Computed values

Calculations on the point defect Ag_Cd in CdHg3STe3 [No. 25] (1 in 4) with HSE06 hybrid DFT yield a calculated occupied-unoccupied gap of 0.000 eV.

Calculations on O7SnSr3Ti [No. 107] with r²SCAN+rVV10 yield a calculated bandgap energy of 2.34 eV.

Calculations on CdMgTe2 (010) [No. 12] (8.4 Å film) with r²SCAN+D4+SOC yield a VBM depth below vacuum of 5.02 eV.

Calculations on Ag2Cl3Rb (010) [No. 71] (8.2 Å film) with r2SCAN meta-GGA yield an E_vac − E_CBM of 3.16 eV.

Calculations on GeHfV [No. 129] with PET-MAD-S 1.6 (machine-learned potential) yield an E_f of -0.68 eV atom⁻¹.

Calculations on GeMgV (100) [No. 129] (3.8 Å film) with r2SCAN meta-GGA yield a work function of 3.96 eV.

With HSE06 hybrid DFT, we obtain for the point defect V_O[0] in AtCoO6Pb [No. 149] (27-atom cell, from the pure elements) (remark: doubtful: it includes the strain energy of another functional's geometry) a ΔEf of 0.89 eV.

With MACE-MPA-0 (machine-learned potential), we obtain for Co4Fe5 (110) [No. 139] (5.9 Å film) a surface energy σ of 2.34 J/m2.